Computed values

crystal	symmetry	system	method	remark	heat of formation [eV per atom]
BaSr₂CaZr₂Ti₂O₁₂	No. 160	-	DFT-r2SCAN	-	-3.51
Hf₆NiBi₂	No. 189	-	DFT (LDA)	-	-0.32
LaAgGe2Al	I-4m2	-	DFT-HSE06	doubtful: it includes the strain energy of another functional's geometry	-0.50
double perovskite Ca₂LaNbO₆	-	-	MACE-MPA-0 (machine-learned potential)	-	-3.17
CdAt2	I-42d	-	DFT-HSE06	-	-0.95
Ti₂PbN	No. 166	-	RPA@r2SCAN	-	-0.92
HgCd₃Se₃Te	No. 156	-	DFT-PBEsol	-	-0.44
V₅Ge	No. 65	-	SevenNet-l3i5 (machine-learned potential)	-	-0.18
RuCo₄NiGa₂	No. 166	-	DFT-PBEsol	-	-0.06
Zr₄CoSe₈	No. 12	-	DFT-r2SCAN	-	-1.42
Zr₂PtPd₃Si₄	No. 115	-	PET-OMat-S (machine-learned potential)	-	-0.76
ZrCu₄Cd	No. 216	-	r2SCAN-L	-	-0.15
Mo4Te7Se	Cm	-	TPSS	doubtful: it includes the strain energy of another functional's geometry	-0.31
Pd₂PtAuZn	No. 63	-	AM05	doubtful: it includes the strain energy of another functional's geometry	-0.24
Hf3ZrO8	Pmmm	-	DFT-r2SCAN	-	-3.82
WMoIr₂Ni₄	No. 38	-	optB88-vdW	doubtful: it includes the strain energy of another functional's geometry	-0.15
PdNi₆Au₂In₃	No. 156	-	DFT-PBEsol	-	-0.01
W₄TeS₇	No. 160	-	MS1	doubtful: it includes the strain energy of another functional's geometry	-0.65
HfTiN	No. 129	-	PET-OMat-S (machine-learned potential)	-	-1.26
Pd₂Au₂Sn	No. 156	-	MACE-MPA-0 (machine-learned potential)	-	-0.22
Sc₂Pd₃Ag	No. 99	-	rMS-RPBEl	-	-0.70
CuGe2P3	Imm2	-	DFT (LDA)	doubtful: it includes the strain energy of another functional's geometry	-0.11
Ni₂CuSn	No. 59	-	PET-OMat-S (machine-learned potential)	-	-0.14
YGaS3	Pnma	-	DFT-PBEsol	-	-1.34
Y₃PtLi₂	No. 164	-	SevenNet-0 (machine-learned potential)	-	-0.36
Mo₃Ir₂Cu₃	No. 155	-	DFT-HSE06	-	0.19
Ru5NiCu4	P3m1	-	DFT-PBEsol	-	0.20
ZrIrCuAl	P-43m	-	DFT-HSE06	doubtful: it includes the strain energy of another functional's geometry	-0.70
CsGdO₂	No. 194	-	DFT-r2SCAN	-	-2.85
TaRuCuPt	No. 47	-	BEEF-vdW	-	-0.36
Hf3Cu	P4/mmm	-	AM05	-	-0.08
MgCd₂ZnTe₄	No. 160	R3m atomic arrangement with 10% mixed pairs	DFT-PBEsol	-	-0.48